Relaxed structures from a DFT study of interstitial O near the interface of amorphous Hf0.5Zr0.5O2 on amorphous SiO2

They can include metastable forms and reference structures, such as a clean host or a free molecule. Learned potentials proposed many of the starting structures, and made any amorphous part.

A periodic cell (Hf20O151Si35Zr20), relaxed in r2SCAN:
226
Lattice="11 0 0 0 11 0 0 0 24.4819" pbc="T T T"
Hf 8.072 7.411 0.03
Si 8.024 2.378 0.217
O 7.095 3.75 0.17
Zr 3.288 10.709 0.294
O 0.772 8.636 0.414
O 1.235 3.265 0.537
O 7.048 1.254 0.923
Hf 4.34 7.562 0.965
O 9.337 2.81 1.097
Zr 10.697 4.671 1.111
O 8.789 5.791 1.185
O 6.269 7.98 1.229
Hf 10.788 10.223 1.222
O 1.548 0.23 1.314
O 9.068 8.702 1.368
Zr 7.308 10.092 1.502
O 3.98 0.808 1.917
O 9.134 0.168 1.986
O 3.408 9.22 1.958
Zr 2.26 2.112 2.089
O 0.584 5.977 2.333
O 4.193 3.256 2.419
O 3.398 6.679 2.52
Hf 5.689 1.898 2.725
Hf 7.84 4.917 2.739
O 0.244 9.079 2.943
O 0.295 1.734 3.049
O 7.419 2.936 2.986
O 5.894 10.791 2.952
Hf 9.315 1.922 3.137
O 9.763 4.201 3.173
Hf 1.691 7.649 3.342
O 7.619 9.145 3.307
O 1.82 3.717 3.375
O 5.886 5.329 3.359
Zr 9.395 8.22 3.444
Zr 3.761 4.894 3.595
Zr 3.725 10.452 3.595
O 8.226 6.511 3.914
O 2.586 1.057 3.984
O 8.288 0.589 4.394
Zr 0.28 5.066 4.403
O 10.912 7.152 4.559
O 2.739 8.8 4.602
O 5.373 1.702 4.665
O 2.136 6.021 4.672
Zr 6.771 10.088 4.898
Hf 1.15 2.053 5.038
O 10.007 2.428 5.206
Zr 6.47 6.165 5.209
O 4.77 10.156 5.256
O 3.886 3.898 5.359
O 9.271 9.016 5.351
O 4.477 6.306 5.538
O 6.226 8.157 5.456
O 7.441 4.401 5.554
O 0.35 0.23 5.662
O 1.248 3.931 5.843
Zr 9.284 0.392 6.146
O 10.106 5.366 6.115
Hf 4.235 8.361 6.246
Hf 4.5 2.225 6.395
Zr 9.884 7.412 6.524
Zr 8.941 3.685 6.594
Hf 2.766 5.205 6.639
O 2.482 1.676 6.656
O 7.387 10.647 6.755
O 7.907 6.49 6.928
O 8.442 1.837 7.237
Zr 1.041 10.113 7.169
O 0.615 8.073 7.271
O 2.976 9.798 7.287
O 3.17 7.04 7.511
O 4.958 0.579 7.556
O 8.078 7.799 7.613
O 5.985 2.886 7.664
O 9.975 10.304 7.776
O 3.482 3.738 7.984
O 5.157 8.703 8.009
O 0.058 2.976 8.115
O 1.27 5.497 8.09
Zr 6.84 0.953 8.304
O 8.778 4.244 8.535
O 5.683 5.768 8.451
Zr 1.883 2.264 8.589
O 1.122 0.352 8.739
Hf 7.719 6.043 9.034
Hf 1.76 7.338 9.022
Hf 4.064 10.408 9.004
Hf 5.188 3.933 9.292
Zr 10.807 4.613 9.283
O 9.745 6.482 9.26
Hf 4.873 7.414 9.513
O 3.466 1.367 9.579
O 8.486 1.064 9.73
O 3.17 8.671 9.675
O 6.088 10.439 9.666
O 0.444 8.84 9.775
Zr 10.227 10.704 9.782
O 3.398 6.117 10.079
O 6.883 7.511 10.088
O 6.023 2.177 10.161
O 6.953 4.567 10.294
O 1.424 3.531 10.382
O 0.907 6.16 10.618
Hf 8.018 2.852 10.678
O 9.055 9.265 10.732
O 9.856 3.681 10.97
O 4.033 3.763 11.035
Zr 10.346 7.591 11.011
O 10.957 0.913 11.116
Zr 7.06 9.372 11.101
O 5.054 8.395 11.425
O 3.905 10.689 11.406
Hf 4.218 1.752 11.5
Hf 2.526 5.083 11.568
Hf 0.289 2.622 11.96
O 8.898 6.602 12.059
Si 4.152 9.393 12.336
O 7.295 10.898 12.303
O 2.404 1.967 12.459
O 7.914 2.409 12.558
O 0.338 7.841 12.684
O 5.448 1.659 13.019
O 0.974 4.368 13.078
O 3.432 5.915 13.133
O 7.218 8.226 13.135
O 2.885 8.749 13.107
Si 6.994 1.217 13.177
Si 8.339 7.063 13.477
O 5.17 9.789 13.571
O 0.309 1.905 13.838
Si 1.849 1.473 13.942
O 1.991 10.906 14.12
Si 0.03 7.617 14.241
O 7.656 5.889 14.347
Si 6.114 8.697 14.288
O 9.603 4.179 14.362
O 9.427 7.815 14.427
Si 0.198 4.586 14.529
Si 4.275 6.059 14.491
O 5.301 7.337 14.545
Si 2.275 9.384 14.481
O 7.392 0.937 14.717
O 5.033 4.633 14.722
O 0.398 6.161 14.802
O 2.766 2.223 15.017
O 0.929 8.695 15.031
Si 8.368 4.753 15.264
O 7 9.403 15.452
O 3.358 9.311 15.68
O 7.187 3.796 15.86
O 0.665 3.882 15.908
O 3.422 6.295 15.872
Si 7.635 10.869 15.879
Si 5.572 3.923 16.081
O 9.195 10.931 16.347
O 4.915 2.47 16.404
Si 3.361 2.03 16.504
O 9.123 5.396 16.537
O 3.056 0.538 17.012
O 0.281 1.457 16.976
O 6.854 0.309 17.218
Si 0.862 2.977 17.223
Si 3.347 9.969 17.151
O 5.053 4.847 17.333
Si 4.164 6.216 17.317
O 2.464 2.956 17.491
Si 9.977 0.679 17.562
O 5.255 7.388 17.575
O 4.766 9.889 17.835
Si 8.897 5.722 18.089
O 2.373 9.109 18.107
O 7.569 6.558 18.267
Si 6.167 10.399 18.336
O 9.128 1.833 18.363
O 3.057 6.484 18.471
O 0.127 3.514 18.574
O 10.15 6.59 18.595
Si 6.41 7.536 18.698
O 6.995 9.049 18.689
O 10.322 10.576 18.701
O 8.685 4.37 18.942
Si 9.67 3.127 19.19
Si 2.581 7.891 19.161
O 5.967 0.281 19.654
O 1.172 7.649 19.836
Si 10.64 7.249 19.972
O 5.896 7.109 20.179
Si 9.873 10.208 20.216
O 3.62 8.346 20.336
O 9.823 8.6 20.353
O 8.417 10.796 20.6
Si 7.008 0.542 20.84
O 9.682 2.87 20.808
O 7.202 2.132 20.946
O 10.479 6.149 21.16
Si 4.727 7.544 21.212
O 10.954 10.883 21.225
Si 8.374 2.869 21.77
O 3.989 6.257 21.861
O 6.308 0.021 22.191
O 7.854 4.341 22.178
O 5.411 8.524 22.332
O 1.119 7.478 22.606
Si 0.475 0.3 22.687
O 1.049 1.835 22.686
Si 10.741 6.566 22.705
O 5.249 4.188 22.844
O 2.655 4.069 22.89
Si 3.921 5.113 23.024
O 1.771 10.244 23.018
Si 6.113 9.748 23.132
O 8.543 2.063 23.185
O 9.504 7.446 23.208
Si 6.724 4.646 23.307
Si 2.01 2.769 23.622
O 6.761 6.197 23.646
Si 1.648 8.631 23.57
O 10.92 5.34 23.749
O 7.512 9.359 23.865
O 10.452 10.991 23.869
O 3.215 8.561 23.994
O 3.106 1.757 24.267
O 3.95 5.878 24.445
O 5.259 10.229 24.439

A periodic cell (Hf20O151Si35Zr20), relaxed in r2SCAN:
226
Lattice="11 0 0 0 11 0 0 0 24.4819" pbc="T T T"
O 7.056 3.72 0.071
Hf 8.013 7.383 0.082
Si 8.007 2.389 0.176
Zr 3.257 10.743 0.271
O 0.758 8.657 0.435
O 1.191 3.301 0.534
O 7.036 1.256 0.889
Hf 4.303 7.581 0.946
O 9.324 2.811 1.062
Zr 10.61 4.694 1.118
O 6.226 8.004 1.224
Hf 10.763 10.261 1.204
O 1.514 0.276 1.294
O 8.697 5.809 1.308
O 9.032 8.736 1.369
Zr 7.277 10.127 1.476
O 3.94 0.857 1.891
O 3.369 9.255 1.93
O 9.114 0.194 1.982
Zr 2.228 2.157 2.071
O 0.579 5.983 2.308
O 4.178 3.308 2.424
O 3.362 6.712 2.5
Hf 5.661 1.938 2.698
O 7.389 2.969 2.898
O 0.222 9.149 2.939
O 5.827 10.832 2.928
O 0.267 1.758 3.048
Hf 7.811 4.958 2.979
Hf 9.293 1.959 3.1
O 9.775 4.202 3.178
Hf 1.643 7.686 3.304
O 7.574 9.243 3.307
O 1.8 3.729 3.394
O 5.85 5.435 3.402
Zr 9.352 8.325 3.433
Zr 3.787 4.959 3.596
Zr 3.674 10.49 3.564
O 2.562 1.1 3.965
O 8.236 6.663 4.04
O 8.245 0.672 4.383
Zr 0.311 5.092 4.362
O 10.897 7.193 4.498
O 2.693 8.835 4.58
O 5.412 1.74 4.659
O 2.142 6.058 4.666
Zr 6.685 10.214 4.872
Hf 1.132 2.09 5.027
O 9.977 2.488 5.22
O 7.53 4.42 5.217
Zr 6.454 6.293 5.331
O 4.668 10.263 5.273
O 3.91 3.934 5.363
O 6.111 8.275 5.369
O 9.204 9.083 5.372
O 0.286 0.281 5.641
O 4.446 6.368 5.58
O 1.252 3.962 5.85
O 10.1 5.381 6.037
Zr 9.222 0.505 6.147
Hf 4.144 8.425 6.213
Hf 4.502 2.246 6.387
Zr 9.737 7.384 6.388
Zr 8.878 3.778 6.497
O 2.473 1.686 6.625
Hf 2.778 5.207 6.629
O 7.32 10.758 6.737
O 7.79 6.631 6.851
Zr 0.922 10.123 7.134
O 0.516 8.086 7.191
O 8.404 1.961 7.266
O 2.865 9.785 7.35
O 3.124 7.06 7.519
O 4.893 0.621 7.614
O 5.963 2.943 7.663
O 9.89 10.386 7.758
O 3.475 3.698 7.98
O 5.101 8.737 7.971
O 0.068 2.954 8.143
O 1.327 5.45 8.122
Zr 6.782 1.034 8.326
O 5.661 5.766 8.284
O 8.928 4.519 8.438
O 9.305 7.321 8.538
Zr 1.911 2.226 8.564
O 1.036 0.394 8.686
Hf 7.587 6.056 8.838
Hf 1.609 7.393 8.876
Hf 4.031 10.354 9.018
Zr 10.874 4.534 9.285
O 10.321 6.667 9.314
Hf 5.077 4.013 9.373
Hf 4.828 7.383 9.461
O 3.386 1.285 9.625
O 8.436 1.137 9.75
O 3.135 8.533 9.703
O 6.077 10.445 9.664
O 0.467 9.008 9.762
Zr 10.184 10.783 9.757
O 6.888 7.575 9.898
O 3.764 5.779 10.062
O 5.956 2.197 10.174
O 6.942 4.578 10.189
O 1.43 3.53 10.41
Hf 7.944 2.865 10.74
O 1.145 6.311 10.685
O 9.09 9.327 10.798
O 9.825 3.649 10.955
O 10.936 0.92 11.134
Zr 10.529 7.802 11.141
Zr 7.069 9.365 11.065
O 4.01 3.638 11.164
O 5.084 8.309 11.401
O 3.899 10.577 11.391
Hf 4.188 1.657 11.528
Hf 2.588 5.071 11.589
Hf 0.288 2.618 11.976
O 9.062 6.665 12.005
Si 4.186 9.3 12.334
O 7.294 10.908 12.262
O 2.365 1.844 12.468
O 7.812 2.443 12.612
O 0.438 7.981 12.827
O 5.394 1.56 13.069
O 1.033 4.335 13.089
O 3.475 5.931 13.135
O 7.292 8.191 13.092
Si 6.956 1.179 13.193
O 2.941 8.699 13.169
Si 8.429 7.041 13.425
O 5.243 9.721 13.527
O 0.289 1.902 13.858
Si 1.806 1.387 13.955
O 1.858 10.812 14.139
O 7.724 5.824 14.215
Si 6.193 8.647 14.26
O 9.652 4.132 14.368
Si 0.079 7.602 14.351
Si 0.244 4.537 14.536
Si 4.326 6.045 14.49
O 5.389 7.289 14.541
O 9.465 7.771 14.456
Si 2.301 9.334 14.529
O 7.41 0.885 14.711
O 5.054 4.603 14.702
O 0.435 6.114 14.799
O 2.766 2.099 15.022
Si 8.396 4.736 15.22
O 1.021 8.598 15.194
O 7.069 9.349 15.428
O 3.438 9.356 15.676
O 7.217 3.783 15.822
O 0.704 3.855 15.923
O 3.478 6.297 15.868
Si 7.674 10.821 15.872
Si 5.601 3.891 16.057
O 9.235 10.902 16.329
O 4.949 2.434 16.36
Si 3.4 1.985 16.5
O 9.093 5.456 16.486
O 0.335 1.419 16.963
O 3.119 0.52 17.091
O 6.876 0.246 17.203
Si 0.914 2.937 17.227
Si 3.388 9.945 17.176
O 5.082 4.804 17.314
Si 4.215 6.189 17.316
Si 10.025 0.644 17.544
O 2.518 2.938 17.474
O 5.326 7.338 17.571
O 4.796 9.813 17.872
Si 8.926 5.705 18.063
O 2.381 9.067 18.078
O 9.174 1.792 18.343
Si 6.197 10.353 18.343
O 7.612 6.523 18.361
O 3.107 6.462 18.466
O 0.184 3.461 18.581
O 10.194 6.551 18.574
Si 6.442 7.507 18.731
O 7.037 9.015 18.707
O 10.363 10.54 18.679
O 8.73 4.318 18.854
Si 2.596 7.862 19.148
Si 9.71 3.09 19.167
O 5.988 0.259 19.64
O 1.198 7.587 19.832
Si 10.655 7.221 19.96
O 5.884 7.1 20.199
Si 9.896 10.192 20.194
O 3.622 8.362 20.314
O 9.854 8.585 20.327
O 8.438 10.779 20.567
Si 7.032 0.529 20.821
O 9.694 2.871 20.786
O 7.221 2.118 20.904
O 10.44 6.153 21.166
Si 4.708 7.558 21.214
O 10.962 10.888 21.203
Si 8.376 2.874 21.737
O 3.933 6.292 21.856
O 7.827 4.344 22.108
O 6.337 0.018 22.176
O 5.387 8.54 22.33
O 1.044 7.508 22.616
Si 0.448 0.319 22.674
O 1.008 1.858 22.683
Si 10.665 6.592 22.713
O 5.21 4.217 22.778
O 2.608 4.103 22.882
Si 3.886 5.134 23.006
O 1.742 10.265 23.023
O 8.555 2.07 23.149
Si 6.099 9.758 23.125
Si 6.697 4.644 23.243
O 9.43 7.463 23.227
Si 1.962 2.805 23.617
O 6.75 6.19 23.614
Si 1.611 8.648 23.574
O 10.827 5.361 23.756
O 10.413 10.993 23.84
O 7.479 9.356 23.882
O 3.183 8.572 23.973
O 3.068 1.798 24.252
O 3.939 5.888 24.432
O 5.224 10.266 24.409

A periodic cell (Hf20O151Si35Zr20), relaxed in r2SCAN:
226
Lattice="11 0 0 0 11 0 0 0 24.4819" pbc="T T T"
O 7.093 3.724 0.07
Hf 8.035 7.366 0.124
Si 8.035 2.396 0.19
Zr 3.298 10.735 0.292
O 0.789 8.675 0.438
O 1.223 3.301 0.563
O 7.07 1.273 0.921
Hf 4.33 7.573 0.957
O 9.344 2.816 1.09
Zr 10.634 4.667 1.168
O 6.246 7.976 1.216
Hf 10.805 10.274 1.228
O 1.57 0.272 1.296
O 9.095 8.757 1.332
O 8.699 5.91 1.527
Zr 7.309 10.12 1.483
O 4.008 0.846 1.91
O 9.127 0.181 1.982
O 3.411 9.246 1.965
Zr 2.279 2.133 2.088
O 0.623 5.959 2.325
O 4.23 3.313 2.469
O 3.436 6.676 2.526
Hf 5.719 1.919 2.734
O 0.27 9.096 2.921
O 5.909 10.787 2.942
O 0.278 1.685 3.039
O 7.428 2.994 2.985
Hf 9.301 1.925 3.11
O 9.829 4.163 3.238
Hf 7.871 4.987 3.222
Hf 1.71 7.664 3.306
Zr 9.41 8.213 3.342
O 7.603 9.079 3.255
O 1.787 3.655 3.435
Zr 3.814 10.475 3.592
Zr 3.873 4.944 3.678
O 5.92 5.381 3.668
O 2.61 1.038 3.974
O 8.383 6.63 4.348
O 8.242 0.599 4.373
Zr 0.346 5.072 4.397
O 10.961 7.168 4.5
O 2.764 8.803 4.59
O 5.329 1.713 4.654
O 2.182 6.026 4.668
Hf 1.185 2.061 4.998
Zr 6.838 9.878 4.951
O 10.034 2.39 5.241
O 6.024 7.956 5.227
O 9.327 9.145 5.21
O 4.832 10.126 5.289
O 3.825 3.844 5.391
O 7.653 4.367 5.413
O 0.37 0.224 5.622
Zr 6.454 6.087 5.727
O 4.423 6.189 5.742
O 1.229 3.921 5.877
Zr 9.324 0.458 6.045
O 10.155 5.374 6.118
Hf 4.133 8.32 6.179
Zr 9.732 7.386 6.282
Hf 4.464 2.188 6.388
Zr 9.057 3.665 6.646
O 2.454 1.661 6.665
Hf 2.724 5.164 6.672
O 7.454 10.714 6.844
O 7.302 9.284 6.892
O 8.291 1.861 7.134
O 7.977 6.664 7.103
O 0.422 8.066 7.206
Zr 0.922 10.094 7.153
O 2.859 9.762 7.335
O 3.049 7.058 7.482
O 4.95 0.56 7.578
O 5.88 2.958 7.674
O 9.897 10.394 7.739
O 3.401 3.721 8.031
O 5.043 8.685 7.965
O 10.989 3.021 8.113
O 1.224 5.503 8.125
O 5.76 5.766 8.233
Zr 6.743 1.131 8.41
Zr 1.834 2.245 8.582
O 8.752 4.218 8.605
O 1.012 0.39 8.704
Hf 1.622 7.415 8.879
Hf 7.745 6.035 9.037
Hf 4.022 10.341 8.985
Hf 5.062 4.05 9.345
Zr 10.8 4.636 9.329
O 9.739 6.505 9.344
Hf 4.873 7.374 9.449
O 3.392 1.295 9.563
O 8.445 1.202 9.729
O 3.143 8.516 9.706
O 0.395 8.929 9.692
O 6.055 10.468 9.674
Zr 10.146 10.785 9.739
O 6.912 7.609 9.899
O 3.739 5.798 10.016
O 5.971 2.239 10.14
O 6.847 4.657 10.32
O 1.387 3.547 10.385
O 1.045 6.277 10.601
Hf 7.977 2.97 10.704
O 9.04 9.304 10.717
O 9.835 3.724 11.032
Zr 10.378 7.68 11.017
O 10.913 0.938 11.099
O 3.973 3.646 11.123
Zr 7.037 9.386 11.083
O 5.075 8.316 11.382
O 3.853 10.581 11.35
Hf 4.164 1.662 11.482
Hf 2.561 5.071 11.546
Hf 0.271 2.618 11.979
O 8.948 6.638 12.048
Si 4.147 9.304 12.292
O 7.341 10.92 12.263
O 2.358 1.868 12.437
O 7.829 2.465 12.565
O 0.328 7.938 12.704
O 5.406 1.57 12.99
O 1.018 4.343 13.071
O 3.454 5.914 13.1
O 7.245 8.222 13.111
O 2.91 8.684 13.127
Si 6.973 1.212 13.154
Si 8.373 7.07 13.47
O 5.196 9.751 13.485
O 0.292 1.877 13.844
Si 1.824 1.411 13.934
O 1.96 10.844 14.116
O 9.627 4.166 14.349
O 7.688 5.879 14.314
Si 0.041 7.63 14.255
Si 6.129 8.682 14.254
Si 0.222 4.575 14.512
Si 4.294 6.046 14.464
O 5.323 7.32 14.511
O 9.438 7.817 14.45
Si 2.305 9.339 14.495
O 7.381 0.929 14.692
O 5.049 4.62 14.688
O 0.41 6.154 14.749
O 2.762 2.165 14.99
O 0.976 8.646 15.082
Si 8.39 4.748 15.248
O 6.99 9.399 15.422
O 3.411 9.307 15.675
O 7.202 3.793 15.836
O 3.441 6.287 15.841
O 0.69 3.883 15.893
Si 7.618 10.866 15.861
Si 5.585 3.911 16.051
O 9.174 10.922 16.342
O 4.921 2.458 16.359
Si 3.372 2.005 16.476
O 9.136 5.401 16.523
O 0.281 1.446 16.939
O 3.079 0.518 17.008
O 6.809 0.296 17.186
Si 0.874 2.96 17.2
Si 3.355 9.947 17.159
O 5.062 4.831 17.302
Si 4.184 6.208 17.289
Si 9.983 0.666 17.543
O 2.476 2.933 17.461
O 5.284 7.373 17.534
O 4.748 9.857 17.894
Si 8.908 5.71 18.083
O 2.35 9.08 18.079
O 9.134 1.817 18.343
O 7.579 6.541 18.269
Si 6.166 10.384 18.332
O 3.082 6.476 18.445
O 0.139 3.494 18.548
O 10.157 6.566 18.617
Si 6.422 7.53 18.677
O 7.017 9.039 18.65
O 10.352 10.573 18.683
O 8.692 4.344 18.911
Si 2.583 7.871 19.145
Si 9.682 3.109 19.169
O 5.993 0.264 19.652
O 1.196 7.581 19.846
Si 10.652 7.228 19.994
O 5.888 7.122 20.155
Si 9.909 10.212 20.203
O 3.62 8.36 20.307
O 9.873 8.606 20.35
O 8.444 10.779 20.573
Si 7.039 0.523 20.833
O 9.707 2.859 20.784
O 7.231 2.11 20.931
O 10.446 6.16 21.203
Si 4.72 7.558 21.192
O 10.973 10.911 21.214
Si 8.399 2.863 21.749
O 3.962 6.281 21.836
O 7.855 4.337 22.107
O 6.353 0.001 22.188
O 5.403 8.528 22.318
Si 0.482 0.321 22.685
O 1.051 1.858 22.703
O 1.076 7.476 22.654
O 5.239 4.218 22.779
Si 10.676 6.589 22.753
O 2.634 4.104 22.899
Si 3.915 5.136 23
O 1.773 10.259 23.012
Si 6.122 9.733 23.13
O 8.591 2.068 23.166
Si 6.728 4.638 23.243
O 9.451 7.471 23.262
Si 1.997 2.806 23.643
O 6.802 6.18 23.618
Si 1.639 8.649 23.579
O 10.793 5.356 23.81
O 10.458 0.005 23.863
O 7.498 9.329 23.889
O 3.21 8.579 23.99
O 3.106 1.806 24.288
O 3.969 5.9 24.42
O 5.26 10.249 24.421

A periodic cell (Hf20O151Si35Zr20, charge -1, net moment 1 μB), relaxed in r2SCAN:
226
Lattice="11 0 0 0 11 0 0 0 24.4819" pbc="T T T"
O 7.1 3.684 0.087
Hf 8.073 7.361 0.117
Si 8.057 2.348 0.181
Zr 3.295 10.719 0.269
O 0.775 8.637 0.445
O 1.249 3.275 0.56
O 7.078 1.193 0.841
O 9.385 2.771 1.044
Hf 4.347 7.57 0.959
Zr 10.652 4.673 1.145
O 6.274 7.981 1.245
O 1.569 0.228 1.317
O 8.786 5.774 1.273
Hf 10.802 10.228 1.272
O 9.079 8.701 1.415
Zr 7.339 10.104 1.501
O 3.972 0.831 1.895
O 3.437 9.231 1.924
O 9.144 0.172 2.01
Zr 2.245 2.117 2.108
O 4.183 3.286 2.447
O 0.597 5.967 2.378
O 3.401 6.681 2.506
Hf 5.682 1.899 2.671
O 7.417 2.898 2.794
Hf 7.814 4.896 2.934
O 5.886 10.805 2.926
O 0.301 1.666 3.046
O 0.274 9.07 2.98
Hf 9.337 1.947 3.134
O 9.833 4.158 3.142
Hf 1.694 7.61 3.345
O 1.763 3.66 3.445
O 5.869 5.412 3.416
O 7.658 9.232 3.353
Zr 9.401 8.271 3.52
Zr 3.854 4.941 3.638
Zr 3.717 10.449 3.57
O 2.622 1.076 4.006
O 8.27 6.628 3.978
O 8.293 0.643 4.412
Zr 0.286 5.037 4.434
O 5.451 1.738 4.634
O 10.946 7.132 4.632
O 2.774 8.785 4.569
O 2.183 6.012 4.686
O 7.723 4.345 4.919
Zr 6.746 10.162 4.899
Hf 1.161 2.099 5.039
O 10.019 2.484 5.212
O 4.747 10.226 5.245
O 3.886 3.895 5.38
Zr 6.604 6.222 5.391
O 6.174 8.217 5.356
O 9.341 9.03 5.457
O 0.345 0.266 5.624
O 4.561 6.287 5.654
O 1.257 3.965 5.896
Zr 9.306 0.465 6.149
O 10.05 5.342 6.179
Hf 4.235 8.379 6.225
Hf 4.492 2.193 6.328
Zr 9.962 7.377 6.546
Zr 8.752 3.768 6.551
O 2.475 1.673 6.659
Hf 2.797 5.239 6.671
O 7.426 10.65 6.771
O 7.938 7.049 6.997
O 7.13 5.092 7.095
Zr 1.087 10.186 7.131
O 8.398 1.9 7.21
O 3.007 9.837 7.202
O 0.636 8.184 7.31
O 4.967 0.583 7.52
O 3.154 7.093 7.54
O 5.949 2.865 7.622
O 10.058 10.463 7.816
O 3.44 3.76 8.012
O 5.151 8.744 7.975
O 1.241 5.572 8.058
O 0.115 2.926 8.178
Zr 6.839 0.952 8.302
Zr 1.923 2.282 8.619
O 8.854 4.179 8.638
O 5.421 5.767 8.713
O 1.345 0.287 8.799
Hf 7.622 5.956 8.925
Hf 3.994 10.488 8.955
O 9.657 6.584 9.076
Hf 1.734 7.385 9.057
Zr 10.803 4.63 9.237
Hf 5.144 3.859 9.316
Hf 4.828 7.501 9.51
O 3.589 1.49 9.6
O 3.131 8.786 9.644
O 8.5 1.052 9.704
O 6.036 10.466 9.653
O 0.415 8.847 9.842
Zr 10.287 10.701 9.811
O 6.905 7.602 9.89
O 6.073 2.169 10.182
O 3.242 6.326 10.213
O 6.944 4.534 10.251
O 1.45 3.574 10.404
Hf 8.089 2.872 10.602
O 0.77 6.133 10.571
O 9.047 9.304 10.732
Zr 10.24 7.554 10.942
O 9.889 3.75 11
Zr 7.043 9.391 11.036
O 0.002 0.977 11.085
O 4.033 3.838 11.07
O 5.054 8.44 11.427
O 3.898 10.757 11.448
Hf 4.252 1.798 11.55
Hf 2.487 5.141 11.589
Hf 0.299 2.679 11.958
O 8.789 6.587 11.996
Si 4.142 9.436 12.338
O 7.253 10.882 12.291
O 2.427 2.02 12.48
O 8.009 2.377 12.494
O 0.282 7.75 12.617
O 5.517 1.73 13.042
Si 7.056 1.235 13.142
O 0.962 4.41 13.103
O 7.162 8.222 13.106
O 2.851 8.779 13.067
O 3.404 5.932 13.186
Si 8.274 7.048 13.428
O 5.126 9.803 13.61
O 0.313 1.942 13.839
Si 1.851 1.51 13.942
O 1.996 10.942 14.11
Si 10.982 7.608 14.179
O 7.615 5.87 14.314
Si 6.098 8.71 14.283
O 9.597 4.198 14.391
O 9.378 7.794 14.361
Si 2.224 9.404 14.437
Si 4.263 6.071 14.528
Si 0.189 4.616 14.551
O 5.287 7.354 14.583
O 7.471 0.943 14.684
O 5.027 4.646 14.756
O 0.374 6.193 14.831
O 0.845 8.743 14.929
O 2.768 2.24 15.033
Si 8.35 4.779 15.265
O 7.019 9.413 15.424
O 3.265 9.285 15.667
Si 7.675 10.87 15.849
O 7.189 3.808 15.882
O 0.67 3.909 15.925
O 3.424 6.293 15.921
Si 5.573 3.924 16.103
O 9.233 10.902 16.336
O 4.924 2.463 16.416
Si 3.368 2.028 16.512
O 9.084 5.476 16.522
O 3.056 0.534 17.012
O 0.302 1.461 16.955
Si 3.342 9.96 17.125
O 6.9 0.313 17.194
Si 0.875 2.98 17.221
O 5.055 4.83 17.369
Si 4.177 6.207 17.357
Si 10.004 0.672 17.544
O 2.475 2.955 17.503
O 5.283 7.366 17.6
O 4.808 9.881 17.703
Si 8.915 5.739 18.092
O 2.409 9.119 18.136
O 9.137 1.827 18.319
Si 6.173 10.403 18.29
O 7.61 6.584 18.35
O 3.08 6.49 18.517
O 0.138 3.501 18.573
O 10.193 6.568 18.603
Si 6.422 7.542 18.733
O 6.987 9.059 18.692
O 10.368 10.594 18.702
O 8.692 4.356 18.89
Si 9.67 3.115 19.16
Si 2.599 7.902 19.194
O 5.941 0.279 19.61
O 1.185 7.658 19.859
Si 10.652 7.249 19.985
O 5.896 7.114 20.205
Si 9.878 10.216 20.205
O 9.828 8.607 20.328
O 3.638 8.373 20.361
O 8.406 10.795 20.527
Si 6.992 0.52 20.8
O 9.668 2.852 20.769
O 7.184 2.107 20.924
O 10.462 6.165 21.177
Si 4.726 7.542 21.24
O 10.918 10.89 21.254
Si 8.364 2.85 21.74
O 3.957 6.256 21.85
O 7.838 4.326 22.119
O 6.322 10.958 22.146
O 5.421 8.484 22.375
O 1.082 7.491 22.626
Si 0.446 0.304 22.719
O 1.011 1.843 22.713
Si 10.707 6.57 22.734
O 5.24 4.201 22.81
O 2.64 4.073 22.89
Si 3.909 5.113 23.019
O 1.748 10.248 23.027
O 8.577 2.04 23.137
Si 6.138 9.723 23.142
O 9.472 7.443 23.244
Si 6.729 4.625 23.276
Si 1.995 2.776 23.634
Si 1.631 8.635 23.589
O 6.789 6.166 23.659
O 10.893 5.337 23.762
O 7.524 9.338 23.89
O 10.441 10.977 23.909
O 3.205 8.56 23.979
O 3.107 1.754 24.227
O 3.955 5.883 24.433
O 5.256 10.232 24.415
